Computed values

[r2SCAN+rVV10//rev-vdW-DF2] Si3H8* → SiH3SiH2* + SiH3* on Si-terminated NiSi2(111) with 5.2 CH2CHCH2 nm⁻² preadsorbed, simulation cell of 1.15 nm² in the surface plane (remark: not checked against measurements; the surface itself rearranges; the layer rearranges into a higher form than its reference, and a lower one may exist; the layer has a lower arrangement that the search missed; the search may have missed a lower arrangement of the layer): reaction energy (each species adsorbed separately) = 0.00 eV